Computed values

According to DFT (r2SCAN), the (100) surface of Sc2Ni2Sn (space group P4/mbm) (10.5 Å film) has a vacuum work function of 3.16 eV. According to DFT (LDA), the (11-20) surface of ZrCrCN (space group P3m1) (9.1 Å film) (remark: doubtful) has a vacuum work function of 3.27 eV. According to DFT (r2SCAN), the neutral point defect Ti_Te in a sheet of S1 Te1 Ti1 (36-atom simulation cell, biaxially strained in-plane by +1%) (remark: doubtful) has a vacuum work function of 5.11 eV. At the DFT (r2SCAN) level, a (111)-oriented L12 LiAl₃ surface (thickness t = 11.6 Å) shows a vacuum work function of 4.00 eV. According to DFT (PBEsol), the (110) surface of RuAl2 (space group I4/mmm) (8.8 Å film) has a vacuum work function of 4.53 eV. At the DFT (PBEsol) level, a (11-20) film of Ti (thickness of about 9 Å, with substitution of the outermost Ti by Ta) shows a vacuum work function of 3.89 eV. At the DFT (PBE) level, a (100)-oriented orthorhombic Bi1 In1 Ni2 surface (space group Pmn2₁, #31) (thickness t = 4.1 Å) shows a vacuum work function of 3.97 eV. At the DFT (PBEsol) level, a (100)-oriented orthorhombic Ge2 Ni1 Pd1 surface (space group Pmn2₁, #31) (thickness t = 5.3 Å) shows a vacuum work function of 4.36 eV.